DFT results

amorphous indium gallium zinc oxide with an atomic ratio of In:Ga:Zn = 4:1:1, O atom (bonded to 3 In and 1 Zn; 3.79 Å from the defect) at an O vacancy with one H 3.6 Å away (charge -1; as H on metal; the missing O was bonded to 2 In, 1 Ga and 1 Zn; the metals nearest to the vacant site are Zn at 1.8 Å, In at 1.8 Å, Zn at 2.5 Å, In at 2.7 Å and In at 3.5 Å)
functional: r²SCAN
remark: not checked against measurements; a learned potential made the glass; it may ionize in a larger cell; metals trap two of the electrons, and in HSE06 such forms are almost never as stable as charge +1; without the cell's charged background, about 0.2 eV higher per unit of positive charge; with the core hole its sign may differ
initial-state ΔBE(O 1s) vs. the O mean in the defect-free film: -0.16 eV
O 1s BE shift (initial state only, same atom, defective minus pristine): 0.01 eV

Ti₃AlC(001)/a-HfO₂/Ti₃AlC(001) stack, Ti atom (bonded to 1 O at 2.08 Å, 1 C at 2.10 Å and 4 Al at 2.73 to 3.08 Å; bonded to the added O; 1.8 Å into the electrode from the electrode's outer plane) at O on C's site (2.0 Å into the electrode from the electrode's outer plane) in a stack
functional: r2SCAN ΔSCF
remark: atoms' shifts narrowly missed their lab check; one small model of the interface; the stack's own moments are left out
Ti 2p core-level shift relative to the same atom in the defect-free structure: 0.07 eV

fluorine atom replacing tellurium in a free-standing GaTe monolayer
functional: r2SCAN+rVV10
stable charge state at midgap Fermi level: 0.00 e

solid Cd(C17H29)2 (C17H29 has SMILES CC(C)(C)c1cc(C(C)(C)C)[c-](C(C)(C)C)c1), crystal of discrete molecules packed in P21/c, 2 f.u. in the primitive cell
functional: PBE0-D4//rev-vdW-DF2
remark: the same calculation in rev-vdW-DF2 missed its lab check on differences between like compounds
magnitude of the static lattice energy (vibrations neglected): 129.6 kJ/mol
Δ_subH at 298 K (approximated by static Δ_subE − 2RT): 124.7 kJ/mol
D4 contribution to ΔE_sub (static): 159.4 kJ/mol

unmodified ruthenium (0001), ordered monolayer of the thiol C6HF5S (R-SH → RS* + ½ H2, R = pentafluorophenyl), 3.97 molecules/nm², 2 per cell
functional: r2SCAN+rVV10 on rev-vdW-DF2 geometries
remark: not checked against measurements
grafting energy per molecule from the vapour onto the ungrafted surface (favourable when negative): -2.66 eV
substrate work function before coating: 5.17 eV

Q³ α-cristobalite SiO₂(101) surface (4.9 SiOH nm⁻²), band of the O-H stretch of OH bonded to Si (one mode per cell) at the reacting site after the step O-H* + HfCp2Cl2 → O-Hf(C5H5)2Cl* + HCl, cell covering 1.6 square nanometres
functional: rev-vdW-DF2
remark: the product may have lower forms
mean internuclear distance r of the bonds taking part in the stretch: 0.973 Å

reaction Ru(acac)3* → Ru(acac)2* + acac* on Al-terminated RuAl(100) precovered with 2.5 CH3 per nm², 1.61 nm² cell, acac: acetylacetonate
functional: optB88-vdW//rev-vdW-DF2
remark: the same calculation in rev-vdW-DF2 missed its lab check on clean surfaces' barriers; DFT didn't follow the whole path
barrier height from the adsorbed reactant to the transition state: 0.16 eV

near-interface Ga vacancy in a pseudomorphic Al₀.₅Ga₀.₅N/GaN(0001) heterostructure, d = 4.2 Å from interface 2 into GaN, (0001̄) N-face of GaN abutting Al₀.₅Ga₀.₅N, NN: 4 N
functional: HSE
remark: one site in one model; the defect moves or rebonds away from this site; this method missed its lab check
effective electron correlation energy, U_eff, of the defect in charge state +3: 0.77 eV

wurtzite Zn₀.₆₇Mg₀.₃₃O with 4.17% Li on the cation sublattice compensated by V_O on 2.08% of O sites, no applied stress, one quasirandom Zn₃₀Mg₁₆Li₂O₄₇ supercell, single-domain homogeneous reversal by way of the h-BN-type structure
functional: HSE06 on r2SCAN+rVV10 geometries
calculated energy gap (at the transition state): 3.22 eV

clean TiN(100) surface, one impact of a neutral 25 eV H atom, normal incidence, aimed 0.1 Å from the highest Ti atom, along a line passing 0.10 Å from Ti 0.2 Å below the top and 0.10 Å from N 2.2 Å below the top, slab at 0 K, depths measured down from the host's highest atom, negative above it
functional: r2SCAN molecular dynamics
remark: the pseudopotentials make the closest collision's repulsion too high; one trajectory, not a mean; leaves out the loss to the electrons, which may be larger
substrate kinetic energy Ek at 0.1 fs: 0.00 eV
substrate kinetic energy Ek at 1 fs: 0.00 eV
substrate kinetic energy Ek at 1.9 fs: 0.01 eV
substrate kinetic energy Ek at 2.8 fs: 0.01 eV
substrate kinetic energy Ek at 3.5 fs: 0.40 eV
substrate kinetic energy Ek at 4.5 fs: 1.57 eV

amorphous In-Zn oxide (In:Zn = 1:5), Zn atom (bonded to 4 O; 3.25 Å from the defect) at an O vacancy (charge +2; the missing O was bonded to 1 In and 3 Zn; nearest metals Zn at 1.7 Å, Zn at 1.9 Å, Zn at 2.5 Å, In at 2.7 Å and Zn at 3.3 Å)
functional: HSE06 on r2SCAN geometries
remark: such values missed their lab check; a learned potential made the glass; includes a lasting rearrangement of the glass
⁶⁷Zn quadrupole coupling C_Q (eQV_zz/h): 15.0 MHz

O_i close to the Ge(001)–HfO₂ boundary, 1.1 Å into the Ge from interface 1, the upper (001) face of Ge against HfO2, bonded to 2 Ge at charge +2, bonded to 1 Ge + 1 Hf at charge -2
functional: TASK
remark: one site in one model; shallow levels aren't counted; includes a wider rearrangement of the stack
charge state of lowest formation energy with EF at the germanium valence band edge: 2 e
stable defect charge at the n-type limit of the Ge gap (EF = E_CBM): 0.00 e

HfO₂ (hafnium(IV) oxide) [Pca2₁], magnesium substitutional on hafnium (Mg_Hf), total spin moment of 0 μB in the 0 charge state and 1 μB in the -1 charge state
functional: r²SCAN
remark: one charge is never the lowest (negative U); one vibration describes it poorly; from an extrapolated curve; such barriers missed their lab check, and real ones can be far lower
classical thermal barrier for electron capture from the 1D configuration-coordinate model, starting charge state 0: 0.01 eV

La/Sc co-substituted Sr₅Ti₄O₁₃ (Ruddlesden-Popper phase, 1 La replacing Sr and 1 Sc replacing Ti in 2 f.u.), most stable ordering found, fully relaxed to zero stress, space group P1, a ≤ b in the undistorted Ruddlesden-Popper cell
functional: GGA-PBEsol
remark: not checked against measurements
unit-cell dimension a: 3.898 Å
lattice constant b: 3.904 Å
c-axis length: 36.015 Å
V/f.u.: 274.01 Å3
average bond angle at the anions bridging octahedra: 169.0 degrees
maximum absolute deviation of the lattice angles α, β, γ from 90°: 0.1 degrees

wurtzite-type Ga₀.₆₇Sc₀.₃₃N(0001) capacitor with Si-terminated NiSi₂(111) electrodes at zero bias, 8 cation planes thick, ordered alloy with zigzag chains of the rarer cation, fluorite-type NiSi2 strained to fit the film, abrupt single-domain model, at the interface that the polarization points away from
functional: r2SCAN+rVV10
remark: not checked against measurements
number of contacts per unit area between film N and electrode Si atoms: 8.2 per nm²
min. contact length (film N to electrode Si): 1.77 Å
mean contact distance between the film's nitrogen and the electrode's silicon atoms: 1.80 Å
number of contacts per unit area between film Ga and electrode Si atoms: 1.2 per nm²
min. contact length (film Ga to electrode Si): 2.79 Å
mean contact distance between the film's gallium and the electrode's silicon atoms: 2.79 Å

fluorinated wurtzite ZnO(10-10), with 11.9 F per nm², surface Zn atom (bonded to O and 2 F, and to 2 F of the adsorbate; 2.7 Å below the adsorbate-free surface's top heavy atom) beside reacted F2 (split into 2 × F (on Zn)), coverage 0.75 per nm²
functional: HSE06 ΔSCF on r2SCAN+rVV10 geometries
remark: its lab check passed, but had no case like this; the surface is metastable, as it has a lower form; other products may be lower
Zn 2p3/2 binding energy shift relative to the substrate peak: 1.15 eV